Calculations on Si diffusion along the Σ3 (112)[1-10] symmetric tilt grain boundary in bcc W with DFT (r2SCAN) (remark: this method missed its lab check) yield a Si_W–V_W pair migration barrier along [1-10] of 2.16 eV and a Si_W–V_W pair migration barrier along [11-1] of 2.08 eV.